Simulation summary

Task: estimate the HSE06 + spin-orbit coupling result for the InP0.875As0.125–Ga0.6875In0.3125As heterointerface, coherently strained to (001)-oriented InP0.875As0.125.
Answer: electron barrier from the first layer into the second -0.237 eV, hole barrier from the first layer into the second -0.457 eV, calculated first layer's gap 1.227 eV and calculated second layer's gap 0.532 eV